intermediate of the gas-phase protolysis Ir(hfac)(CO)2 + N2H4 → Ir(NH2NH)(CO)2 + Hhfac, singlet, whose only reacting bonds are the old H-N and the new Ir-N; Hhfac: hexafluoroacetylacetone (enol), hfac: hexafluoroacetylacetonate by ωB97X-D3(BJ) → scissile Ir–O bond distance 3.91 Å, Mayer bond order of the Ir–O bond broken in the reaction 0.00, scissile H–N bond distance 1.07 Å, Mayer bond order of the H–N bond broken in the reaction 0.84, r_Ir–N (bond formed during the reaction) 2.07 Å, Mayer bond order of the new Ir–N bond made by the reaction 1.09